Simulation summary

HSE predicts that orthorhombic YPdRuO$_5$ (space group Pbam) has a mean atomic volume of 11.9 Å³/atom. derived from G0W0 from HSE06 predicts that rhombohedral NaCd$_2$InS$_4$ (space group R32) (start: HSE06) has a band gap increase from HSE06 to G0W0 of 0.93 eV. r2SCAN+rVV10 predicts that tetragonal Sn (space group P$\bar{4}$m2) has a formation enthalpy of 0.14 eV per atom. In the lab, Sn (grey tin, Fd-3m) shows a formation enthalpy of -2.09 kJ/mol (298 K, relative to white tin). r²SCAN gives ErRu3O9 (space group #166) (remark: 4f moments left out) a magnetic energy difference ΔE = E$_{other}$ − E$_{FM}$ (lowest-energy other order) of -183.6 meV per magnetic atom. r²SCAN predicts that monoclinic La$_2$PtO$_5$ (space group C2/c) has a mean atomic volume of 14.3 Å³/atom. HSE predicts that hexagonal Al$_2$W$_3$N$_6$ (space group P6$_3$22) has a calculated band-gap energy of 1.16 eV. r²SCAN gives cubic ZnFe$_3$N$_4$ (space group P$\bar{4}$3m) a mean atomic volume of 10.9 Å³/atom. r²SCAN gives monoclinic Mg$_2$Cr$_5$C$_3$ (space group Pm) (remark: the magnetic order is undecided) a highest magnetic moment on any atom of 2.26 Bohr magnetons, a volume magnetization μ$_{0M}$ of 0.59 T and an absolute value of the spin polarization at E$_F$ of 47 %. r²SCAN predicts that cubic Nb$_6$NiAl (312) (space group Pm$\bar{3}$) has a γ$_{surf}$ of 2.28 J m-2. r²SCAN predicts that rhombohedral CoFeO$_3$ (space group R$\bar{3}$) has a density ρ of 5.81 g/cm^3, a decomposition energy ΔE$_d$ (compound minus competing phases) of 52 meV per atom and an E$_{coh}$ of 5.04 eV per atom. PET-OMat, harmonic, on a structure that the potential relaxed and DFT didn't gives In2CrO3 (space group P-3) a frequency of the softest zone-centre optic mode with a machine-learning interatomic potential (negative when imaginary) of 12 cm-1, a highest Γ-point phonon frequency without LO-TO splitting (machine-learning potential) of 634 cm-1, a lowest phonon frequency at cell-doubling wavevectors from a machine-learning potential (negative if imaginary) of 4 cm-1, a most negative phonon frequency (MLIP, 0 if no imaginary modes) of 0 cm-1, a MLIP maximum phonon frequency of 634 cm-1 and a ⟨ω$_{ph}$⟩ (ML potential) of 303 cm-1. r²SCAN predicts that orthorhombic Ti$_6$CrFe$_5$N$_2$ (space group Imma) has a highest magnetic moment on any atom of 2.40 Bohr magnetons, a volume magnetization μ$_{0M}$ of 0.41 T and an absolute value of the spin polarization at E$_F$ of 61 %. r2SCAN+rVV10 predicts that AgCu2SbO4 (space group C2/c) has a calculated band-gap energy of 0.00 eV. r2SCAN+rVV10 predicts that monoclinic Cs$_2$ErInBr$_6$ (space group C2/c) has a density ρ of 4.62 g/cm^3 and a decomposition energy ΔE$_d$ (compound minus competing phases) of 18 meV per atom. r2SCAN+U gives SrCoO(AsO4) (space group C2/c) a calculated band-gap energy of 1.79 eV. r²SCAN predicts that MoPO4·H2O (space group C2/c) has a net magnetic moment μ of 0.00 μ_B/atom. r²SCAN gives cubic Sc$_4$Fe$_7$Si$_6$ (space group Im$\bar{3}$m) a density ρ of 5.19 g/cm^3, an E$_{coh}$ of 4.97 eV per atom and a DOS at E$_F$ of 0.603 per eV per atom. r²SCAN predicts that tetragonal Zr$_2$RuO$_6$ (space group P4$_2$/mnm) has a highest magnetic moment on any atom of 1.16 Bohr magnetons, a volume magnetization μ$_{0M}$ of 0.00 T and a magnetic energy difference ΔE = E$_{other}$ − E$_{FM}$ (lowest-energy other order) of -5 meV per magnetic atom. r²SCAN gives tetragonal PaMn$_2$Ge$_2$ (space group I4/mmm) a formation enthalpy of -0.43 eV per atom. r²SCAN gives trigonal Co$_2$Sn$_2$Ge (space group P$\bar{3}$m1) (remark: the magnetic order is undecided) a highest magnetic moment on any atom of 2.04 Bohr magnetons, a volume magnetization μ$_{0M}$ of 0.22 T, an absolute value of the spin polarization at E$_F$ of 32 % and a magnetic energy difference ΔE = E$_{other}$ − E$_{FM}$ (lowest-energy other order) of 0.0 meV per magnetic atom. r2SCAN+rVV10 predicts that monoclinic TlSb (space group P2$_1$/c) has a net magnetic moment μ of 0.00 μ_B/atom. r2SCAN+U gives triclinic NiAl$_3$O$_4$(OH)$_4$ (space group P$\bar{1}$) (remark: the magnetic order is undecided) a net magnetic moment μ of 0.06 μ_B/atom. r2SCAN+rVV10 predicts that hexagonal TiSn$_3$Sb$_5$ (space group P$\bar{6}$2m) has a mean atomic volume of 26.2 Å³/atom. HSE predicts that monoclinic GdO$_2$ (space group C2/m) has a calculated band-gap energy of 5.39 eV.